Calculated properties

[RPBE//rev-vdW-DF2] CH3C(O)CH2O adsorbed on Cu(111) (remark: the same calculation in rev-vdW-DF2 missed its lab check): formation energy (gas-phase references: CH4, H2O, H2) = 4.84 eV
[HSE06 (relaxed in HSE06)] single water molecule incorporated molecularly or as two hydroxyl groups in melt-quenched amorphous InGaZnO4 (270 K/ps), mean over sites beside voids, Fermi level at the conduction band minimum, against water vapour (remark: a learned potential made the glass; not checked against measurements, and a related check on crystals missed; without dispersion): formation energy (charge 0, as two hydroxyls) = -1.33 eV, formation energy (charge 0, as a whole molecule) = -0.64 eV
[rev-vdW-DF2] O adatom on the Ru(0001) surface with an initial C areal density of 3.9 nm⁻², 1.02 nm² cell (remark: this method missed its lab check on clean surfaces; the layer rearranges into a higher form than its reference, and a lower one may exist; the search may have missed a lower arrangement of the layer): formation energy relative to H2O(g) and H2(g) = 0.09 eV, coverage-induced change in adsorption energy from the clean surface (positive if weaker) = 0.72 eV
[rev-vdW-DF2] SiF on Si-terminated C54 TiSi2(111) with 8.8 preadsorbed Si atoms per nm², 1.36 nm² cell (remark: this method missed its lab check on clean surfaces): formation energy (gas-phase references: HF, SiH4, H2) = -0.91 eV
[r2SCAN+rVV10//rev-vdW-DF2] Rh(111) with adsorbed CHCHCHCHC (remark: the same calculation in rev-vdW-DF2 missed its lab check; the slab's lower magnetic state isn't used): formation energy relative to CH4(g) and H2(g) = 4.64 eV
[DD-PBE0] interstitial O in non-crystalline Ga-Zn oxide of metal ratio Ga:Zn = 1:1, at a site where it rests at charge 0 as a peroxide ion, with O bonded to Ga at 1.94 Å, Zn at 2.05 Å, Zn at 2.06 Å, and O bonded to Zn at 1.95 Å, Zn at 2.33 Å, Zn at 2.41 Å, Fermi level at the conduction band minimum, against ½O2 (remark: a learned potential made the glass; not checked against measurements, and a related check on crystals missed; a single hole may be bound too weakly; one site in one model): formation energy in charge state -1 = -0.54 eV
[HISS] one added water molecule (whole or as two hydroxyls) in amorphous Ga-Zn oxide (Ga:Zn = 1:5), at a site beside a void where it rests at charge 0 as two hydroxyls, with O bonded to Zn at 2.01 Å, Zn at 2.05 Å, Zn at 2.09 Å, and O bonded to Ga at 1.94 Å, Zn at 2.07 Å, Zn at 2.12 Å, Fermi level at the conduction band minimum, against water vapour (remark: a learned potential made the glass; not checked against measurements, and a related check on crystals missed; without dispersion; one site in one model; includes a lasting rearrangement of the glass): formation energy in charge state 0 = -1.22 eV
[rev-vdW-DF2] Ti(HN(CH3)2)(N(CH3)2)2CpN adsorbed on N/Ti-terminated TiN(100) (remark: this method missed its lab check): formation energy relative to Ti(s), CH4(g), NH3(g) and H2(g) = 8.17 eV
[optB88-vdW//rev-vdW-DF2] Co(0001) with adsorbed CH2C(O)CHC(CH)O (remark: the same calculation in rev-vdW-DF2 missed its lab check): formation energy (gas-phase references: CH4, H2O, H2) = 5.67 eV
[r2SCAN+rVV10//rev-vdW-DF2] Al(C2H5)2Cp adsorbed on Al/Co-terminated CoAl(110) (remark: the same calculation in rev-vdW-DF2 missed its lab check; the slab's lower magnetic state isn't used): formation energy (against Al(C2H5)2Cp(g)) = -3.60 eV, formation energy (reference species: Al(s), CH4(g), H2(g)) = 6.06 eV
[r2SCAN] substitutional N on the O site in amorphous In-Ga-O (In:Ga = 2:1), at an O site originally bonded to Ga at 1.90 Å, In at 2.14 Å, In at 2.20 Å, In at 2.43 Å, Fermi level at the conduction band minimum, against ½N2 and ½O2 (remark: a learned potential made the glass; not checked against measurements, and a related check on crystals missed; a single hole may be bound too weakly; one site in one model): formation energy in charge state 0 = 4.86 eV
[r2SCAN] N on O's site in amorphous In-Ga-Zn oxide (In:Ga:Zn = 1:4:1), at an O site originally bonded to Ga at 1.83 Å, Ga at 1.87 Å, In at 2.25 Å, Fermi level at the conduction band minimum, against ½N2 and ½O2 (remark: a learned potential made the glass; not checked against measurements, and a related check on crystals missed; one site in one model): formation energy in charge state +1 = 6.04 eV, formation energy in charge state -1 = 4.04 eV
[DD-PBE0] interstitial O in non-crystalline In-Ga oxide of metal ratio In:Ga = 1:2, at a site where it rests at charge 0 as a peroxide ion, with O bonded to Ga at 1.93 Å, In at 2.58 Å, and O bonded to In at 2.09 Å, In at 2.22 Å, Fermi level at the conduction band minimum, against ½O2 (remark: a learned potential made the glass; not checked against measurements, and a related check on crystals missed; one site in one model): formation energy in charge state 0 = 0.77 eV, formation energy in charge state -2 = -2.15 eV
[HSE06] Cl interstitial in 1:1:2 (In:Ga:Zn) amorphous In-Ga-Zn oxide, at a site where it rests at charge -1 as a chloride ion, with Cl bonded to Ga at 2.61 Å, In at 2.62 Å, In at 2.70 Å, Fermi level at the conduction band minimum, against ½Cl2 (remark: a learned potential made the glass; not checked against measurements; one site in one model): formation energy in charge state -1 = -0.98 eV
[r2SCAN+rVV10//rev-vdW-DF2] Hf(cyclo[CCHCHCHCH])Cl3 adsorbed on Hf/N-terminated HfN(100) (remark: the same calculation in rev-vdW-DF2 missed its lab check): formation energy relative to Hf(s), CH4(g), HCl(g) and H2(g) = -3.64 eV
[rev-vdW-DF2] Mo((CH3)3CN)2(CH3NCH2)(N(CH3)2) adsorbed on Mo(110) precovered with 14.3 Si per nm², 1.75 nm² cell (remark: this method missed its lab check on clean surfaces; the surface itself rearranges; an adsorbed state may be short-lived): formation energy relative to Mo(s), CH4(g), NH3(g) and H2(g) = 8.46 eV, coverage-induced change in adsorption energy from the clean surface (positive if weaker) = 2.81 eV
[optB88-vdW//rev-vdW-DF2] CH2NHC adsorbed on Ir(111) (remark: the same calculation in rev-vdW-DF2 missed its lab check): formation energy (gas-phase references: CH4, NH3, H2) = 2.14 eV
[optB86b-vdW on r2SCAN geometries] hexagonal B2Hf (P6/mmm), Vac_Hf^{0} (remark: not checked against measurements; may not be converged with the cell's size): formation energy referenced to bulk Hf = 4.76 eV
[DD-PBE0] N on O's site in amorphous In-Ga oxide (In:Ga = 1:1), at an O site originally bonded to Ga at 1.83 Å, In at 2.09 Å, In at 2.10 Å, Fermi level at the conduction band minimum, against ½N2 and ½O2 (remark: a learned potential made the glass; not checked against measurements, and a related check on crystals missed; a single hole may be bound too weakly; one site in one model): formation energy in charge state 0 = 4.64 eV
[rev-vdW-DF2] BBB adsorbed at the Ni-terminated (100) face of δ-Ni2Si, with axes b < a < c (remark: this method missed its lab check): formation energy relative to BH3(g) and H2(g) = -2.03 eV
[r2SCAN+rVV10//rev-vdW-DF2] CH3CCHC(ads) on IrAl(110) with Al/Ir termination (remark: the same calculation in rev-vdW-DF2 missed its lab check): formation energy relative to CH4(g) and H2(g) = 5.05 eV
[r2SCAN+rVV10//rev-vdW-DF2] Ni(111) with adsorbed CH3NC (remark: the same calculation in rev-vdW-DF2 missed its lab check): formation energy (gas-phase references: CH4, NH3, H2) = 2.66 eV
[HSE06] nitrogen substituting for oxygen in amorphous indium gallium zinc oxide (In:Ga:Zn = 2:3:1), at an O site originally bonded to Ga at 1.84 Å, Ga at 1.85 Å, In at 2.16 Å, Fermi level at the conduction band minimum, against ½N2 and ½O2 (remark: a learned potential made the glass; not checked against measurements, and a related check on crystals missed; a single hole may be bound too weakly; one site in one model): formation energy in charge state 0 = 4.63 eV
[rev-vdW-DF2] SiH2Br on a tetragonal MoSi2(110) surface terminated by both Mo and Si atoms (remark: this method missed its lab check; some starts fell apart, so it may be short-lived): formation energy (gas-phase references: SiH4, HBr, H2) = -2.18 eV
[DD-PBE0] O interstitial in 3:1:1 (In:Ga:Zn) amorphous In-Ga-Zn oxide, at a site where it rests at charge 0 as a peroxide ion, with O bonded to Zn at 2.01 Å, Zn at 2.01 Å, Zn at 2.09 Å, and O bonded to Zn at 1.95 Å, In at 2.42 Å, Zn at 2.46 Å, Fermi level at the conduction band minimum, against ½O2 (remark: a learned potential made the glass; not checked against measurements, and a related check on crystals missed; one site in one model): formation energy in charge state 0 = 1.04 eV, formation energy in charge state -2 = -1.16 eV
[RPBE//rev-vdW-DF2] Co(CH3NC(CH2)NCH3)(Me-amd) adsorbed on Si-terminated CoSi2(111), Me-amd: N,N'-dimethylacetamidinate (remark: the same calculation in rev-vdW-DF2 missed its lab check): formation energy relative to Co(s), CH4(g), NH3(g) and H2(g) = 10.78 eV
[HISS] O interstitial in 4:2:3 (In:Ga:Zn) amorphous In-Ga-Zn oxide, at a site where it rests at charge 0 as a peroxide ion, with O bonded to In at 2.12 Å, In at 2.20 Å, In at 2.55 Å, and O bonded to Zn at 1.94 Å, In at 2.18 Å, Ga at 2.23 Å, Fermi level at the conduction band minimum, against ½O2 (remark: a learned potential made the glass; not checked against measurements, and a related check on crystals missed; a single hole may be bound too weakly; one site in one model; includes a lasting rearrangement of the glass): formation energy in charge state -1 = 0.03 eV
[HSE06] O-vacancy defect in a-In-Ga-Zn-O of metal composition In:Ga:Zn = 1:1:4 (atomic), mean over 4 sites with 1 In + 1 Ga + 2 Zn around the O site, Fermi level at the conduction band minimum, against ½O2 (remark: a learned potential made the glass; not checked against measurements): formation energy in charge state +2 = 3.18 eV
[r2SCAN] missing germanium atom near the interface of pseudomorphic Si0.75Ge0.25 on Si(001), 3.4 Å into the Si0.75Ge0.25 from interface 1, at a site bonded to 2 Ge + 2 Si, Fermi level at the VBM of Si0.75Ge0.25, against Ge (remark: one site in one model; not checked against measurements): defect formation energy in charge state +2 = 3.84 eV, defect formation energy in charge state +1 = 3.60 eV
[RPBE//rev-vdW-DF2] surface-bound PH on aluminum-terminated RuAl(100) (remark: the same calculation in rev-vdW-DF2 missed its lab check): formation energy relative to PH3(g) and H2(g) = -0.46 eV
[optB88-vdW//rev-vdW-DF2] surface-bound CH3CH on silicon-terminated Mo3Si(110) (remark: the same calculation in rev-vdW-DF2 missed its lab check): formation energy relative to CH4(g) and H2(g) = 1.46 eV
[HSE06 (relaxed in HSE06)] one added water molecule (whole or as two hydroxyls) in amorphous In-Zn oxide (In:Zn = 5:1), at a site beside a void where it rests at charge 0 as two hydroxyls, with O bonded to Zn at 2.00 Å, In at 2.27 Å, In at 2.28 Å, and O bonded to Zn at 2.10 Å, In at 2.20 Å, In at 2.22 Å, Fermi level at the conduction band minimum, against water vapour (remark: a learned potential made the glass; not checked against measurements, and a related check on crystals missed; without dispersion; one site in one model): formation energy in charge state 0 = -1.37 eV